Crystal; Symmetry; Case; Functional; Fe IS vs. α-Fe [mm/s]; Quadrupole splitting (QS) at the Fe site [mm/s]; Iron electric field gradient (Vzz) [×10²¹ V/m²]; EFG asymmetry parameter η at the Fe site
La-Fe-Ni-In compound La6FeNiIn2; I4mm; 57Fe Mössbauer spectrum; DFT (r2SCAN); -0.41; 0.39; 2.37; 0.00